At the r²SCAN level, tetragonal AlAuCu<sub>2</sub> (space group I4/mmm) shows a plasma frequency of 7.41 eV, a rms Fermi velocity of 10.4 ×10⁵ m/s, a resistivity times mean free path of 9.81 ×10⁻¹⁶ Ω m², a lowest plasma frequency of 6.26 eV, a highest plasma frequency of 7.93 eV and a resistivity times mean free path along best axis of 8.99 ×10⁻¹⁶ Ω m². According to r²SCAN, orthorhombic Cu<sub>2</sub>PdSrSi (space group Imm2) has a plasma frequency of 4.52 eV, a rms Fermi velocity of 5.33 ×10⁵ m/s, a resistivity times mean free path of 13.7 ×10⁻¹⁶ Ω m², a lowest plasma frequency of 3.83 eV, a highest plasma frequency of 4.98 eV and a resistivity times mean free path along best axis of 11.4 ×10⁻¹⁶ Ω m². According to r2SCAN+rVV10, trigonal SnAg<sub>2</sub>BaSb<sub>2</sub> (space group P-3m1) has a plasma frequency of 1.14 eV, a rms Fermi velocity of 4.80 ×10⁵ m/s, a resistivity times mean free path of 191 ×10⁻¹⁶ Ω m², a lowest plasma frequency of 1.00 eV, a highest plasma frequency of 1.20 eV and a resistivity times mean free path along best axis of 170 ×10⁻¹⁶ Ω m². According to r²SCAN, hexagonal PbCuCe (space group P6<sub>3</sub>/mmc) has a plasma frequency of 1.22 eV, a rms Fermi velocity of 3.21 ×10⁵ m/s, a resistivity times mean free path of 113 ×10⁻¹⁶ Ω m², a lowest plasma frequency of 0.82 eV, a highest plasma frequency of 1.38 eV and a resistivity times mean free path along best axis of 91.8 ×10⁻¹⁶ Ω m². At the r²SCAN level, orthorhombic CoLaGe (space group Pnma) shows a plasma frequency of 1.76 eV, a rms Fermi velocity of 2.27 ×10⁵ m/s, a resistivity times mean free path of 40.3 ×10⁻¹⁶ Ω m², a lowest plasma frequency of 1.58 eV, a highest plasma frequency of 1.92 eV and a resistivity times mean free path along best axis of 33.2 ×10⁻¹⁶ Ω m². According to r²SCAN, orthorhombic Pt<sub>3</sub>CoV<sub>2</sub> (space group Cmmm) has a plasma frequency of 3.12 eV, a rms Fermi velocity of 2.73 ×10⁵ m/s, a resistivity times mean free path of 15.2 ×10⁻¹⁶ Ω m², a lowest plasma frequency of 1.72 eV, a highest plasma frequency of 3.90 eV and a resistivity times mean free path along best axis of 9.54 ×10⁻¹⁶ Ω m². At the r²SCAN level, hexagonal Mn<sub>6</sub>MgP<sub>4</sub> (space group P-6m2) shows a plasma frequency of 1.81 eV, a rms Fermi velocity of 1.92 ×10⁵ m/s, a resistivity times mean free path of 31.9 ×10⁻¹⁶ Ω m², a lowest plasma frequency of 1.68 eV, a highest plasma frequency of 2.04 eV and a resistivity times mean free path along best axis of 26.4 ×10⁻¹⁶ Ω m². At the r²SCAN level, monoclinic PdPb<sub>2</sub>LiO<sub>6</sub> (space group P2<sub>1</sub>/c) shows a plasma frequency of 2.10 eV, a rms Fermi velocity of 2.55 ×10⁵ m/s, a resistivity times mean free path of 31.7 ×10⁻¹⁶ Ω m², a lowest plasma frequency of 1.63 eV, a highest plasma frequency of 2.47 eV and a resistivity times mean free path along best axis of 23.9 ×10⁻¹⁶ Ω m².